DFT results

crystal; symmetry; case; theory; remark; result; observed
hexagonal ZrMn6GaSn5 intermetallic; P-6m2, hexagonal; in the ZrMn6GaPb5 lattice; optB88-vdW; -; "DOS within ~0.4 eV of E_F 0.991 states/eV per atom; electron spin polarization in an energy window around E_F -27.02 %; maximum site-projected spin moment 3.168 μB"; -
Zr4HfAlN6; C2/m; -; PBEsol; -; "DOS within ~0.4 eV of E_F 0.279 states/eV per atom; Voigt–Reuss–Hill shear modulus 100.1 GPa; Young's modulus (Voigt–Reuss–Hill average) 248.5 GPa; isotropic Poisson ratio (VRH) 0.241; polycrystalline longitudinal sound velocity 6.374 km s⁻¹; transverse elastic wave velocity in the polycrystal 3.725 km s⁻¹"; -
monoclinic Pt4CoRuCu8 intermetallic; P2/m, monoclinic; -; r2SCAN; -; "DOS within ~0.4 eV of E_F 0.500 states/eV per atom; electron spin polarization in an energy window around E_F -10.72 %; maximum site-projected spin moment 1.929 μB"; -
HfZr2NbTe8; P2/m; -; TM; -; DOS within ~0.4 eV of E_F 0.461 states/eV per atom; -
hexagonal palladium gold germanide Pd5AuGe3; P6_3/mcm, hexagonal; under an applied pressure of 2.5 GPa; vdW-DF2; -; DOS within ~0.4 eV of E_F 0.551 states/eV per atom; -
monoclinic Y6Sb5S; C2/m, monoclinic; -; PBEsol; -; DOS within ~0.4 eV of E_F 0.217 states/eV per atom; -
B7N5P2; R3m; +1.5% biaxial strain in the (11-20) plane; r2SCAN; -; "DOS within ~0.4 eV of E_F 0.050 states/eV per atom; ΔE vs. the undeformed cell 6.778 meV per atom; direction-averaged in-plane stress σ_ip (positive for tension) 10.12 GPa"; -
trigonal tantalum hafnium nitride TaHf7N4; P3m1, trigonal; in the TaNb7N4 lattice; HSE06; -; DOS within ~0.4 eV of E_F 0.439 states/eV per atom; -
CrCoPt6; P4mm; -; r2SCAN-L; -; "DOS within ~0.4 eV of E_F 1.101 states/eV per atom; maximum site-projected spin moment 2.904 μB"; -
NbVIr10; C2/m; on the lattice of ZrNbIr10; LDA; -; DOS within ~0.4 eV of E_F 0.783 states/eV per atom; -
rhombohedral MnRu2Ga intermetallic; R-3m, rhombohedral; -; HSE06; -; "DOS within ~0.4 eV of E_F 0.492 states/eV per atom; maximum site-projected spin moment 3.699 μB"; -
trigonal Ta2W9Mo intermetallic; P-3m1, trigonal; +1.6% biaxial strain parallel to (11-20); PBEsol; -; "DOS within ~0.4 eV of E_F 0.404 states/eV per atom; ΔE vs. the undeformed cell 12.24 meV per atom; direction-averaged in-plane stress σ_ip (positive for tension) 7.736 GPa"; -
orthorhombic MnAl6; -; +3.6% [001]/[100] shear strain; HSE06; -; DOS within ~0.4 eV of E_F 0.221 states/eV per atom; -
tetragonal lead cadmium tin sulfide Pb2CdSnS4; I4/mmm, tetragonal; -; r2SCAN; -; "DOS within ~0.4 eV of E_F 0.053 states/eV per atom; ΔE relative to the P4mm configuration 1.446 meV per atom"; -
Ti3GeN2; P63/mmc; -; r2SCAN+rVV10; -; DOS within ~0.4 eV of E_F 0.437 states/eV per atom; -
trigonal Co3Pt4Cu5 intermetallic; P3m1, trigonal; -; r2SCAN; -; "DOS within ~0.4 eV of E_F 0.651 states/eV per atom; electron spin polarization in an energy window around E_F -30.66 %; Voigt–Reuss–Hill shear modulus 70.13 GPa; Young's modulus (Voigt–Reuss–Hill average) 188.8 GPa; single-crystal elastic constant C11 367.2 GPa; single-crystal elastic constant C12 162.4 GPa"; -
Ti3Pt2Ni; P21/m; -; HSE06; doubtful: it relaxed to a cell whose proportions differ from the given one's by over 8%; DOS within ~0.4 eV of E_F 0.420 states/eV per atom; -
TaSi6CGe6; Cm; -; PBEsol; -; DOS within ~0.4 eV of E_F 0.313 states/eV per atom; -
Mn2Pd3Ag4Au2; C2/m; spins alternating (001) planes; HSE06; -; "DOS within ~0.4 eV of E_F 0.286 states/eV per atom; maximum site-projected spin moment 4.591 μB; ΔE vs. FM start 14.57 meV per Mn atom"; -
monoclinic BaMgAg2Al intermetallic; C2, monoclinic; -; PBEsol; -; "DOS within ~0.4 eV of E_F 0.587 states/eV per atom; ΔE relative to the I-4m2 configuration -0.148 meV per atom"; -
trigonal Sn3SSe3Te2; P3m1, trigonal; ordered, space group P3m1, 0% unlike pairs; mTASK; -; DOS within ~0.4 eV of E_F 0.132 states/eV per atom; -
tetragonal PuAl intermetallic; P4/mmm, tetragonal; -; WC; -; "DOS within ~0.4 eV of E_F 1.996 states/eV per atom; electron spin polarization in an energy window around E_F 60.63 %; maximum site-projected spin moment 4.836 μB"; -
rhombohedral MnPd2Al4 intermetallic; R-3m, rhombohedral; non-spin-polarized; PBEsol; -; "DOS within ~0.4 eV of E_F 0.759 states/eV per atom; ΔE vs. FM start 144.2 meV per Mn atom"; -
hexagonal Nb2RuCu3 intermetallic; P6_3/mmc, hexagonal; -; PBEsol; -; "DOS within ~0.4 eV of E_F 0.934 states/eV per atom; Voigt–Reuss–Hill shear modulus 65.12 GPa; Young's modulus (Voigt–Reuss–Hill average) 176.9 GPa; single-crystal elastic constant C11 301.9 GPa; single-crystal elastic constant C12 209.3 GPa; single-crystal elastic constant C13 131.7 GPa"; -
Ta6HfRu; Cmmm; -; v2-sregTM; -; DOS within ~0.4 eV of E_F 0.996 states/eV per atom; -
triclinic Cu2CdGeTe4; P1, triclinic; -; AM05; -; DOS within ~0.4 eV of E_F 0.353 states/eV per atom; -
tetragonal PdAgZnAl intermetallic; P4_2/mmc, tetragonal; -; HSE06; doubtful; DOS within ~0.4 eV of E_F 0.203 states/eV per atom; -
TiPdGe; Pnma; -1.5% biaxial strain in the (100) plane; PBEsol; -; "DOS within ~0.4 eV of E_F 0.437 states/eV per atom; ΔE vs. the undeformed cell 6.520 meV per atom; direction-averaged in-plane stress σ_ip (positive for tension) -4.591 GPa"; -
orthorhombic niobium iridium silicide NbIrSi; Pnma, orthorhombic; -; r2SCAN; -; "DOS within ~0.4 eV of E_F 0.333 states/eV per atom; Voigt–Reuss–Hill shear modulus 134.1 GPa; Young's modulus (Voigt–Reuss–Hill average) 343.7 GPa; isotropic Poisson ratio (VRH) 0.282; polycrystalline longitudinal sound velocity 6.136 km s⁻¹; transverse elastic wave velocity in the polycrystal 3.383 km s⁻¹"; -
tetragonal ZrScTi2V2Ru2; P-4m2, tetragonal; -; r2SCAN+D3(BJ); -; "DOS within ~0.4 eV of E_F 0.544 states/eV per atom; maximum site-projected spin moment 2.398 μB"; -
tetragonal NpSn3 intermetallic; P4/mmm, tetragonal; -; PBEsol; -; "DOS within ~0.4 eV of E_F 1.775 states/eV per atom; maximum site-projected spin moment 3.664 μB"; NpSn3 (AuCu3 type, Pm-3m): ordered moment 0.3 μB (for Np, Mössbauer resonance)
Mg4Au8Al3Si; Pm-3m; -; PBEsol; -; DOS within ~0.4 eV of E_F 0.297 states/eV per atom; -